Within DFT-r2SCAN, Zr3NiO (Cmcm) is found to have an elastic shear modulus of 76 GPa and a Young's modulus (Y) of 196 GPa.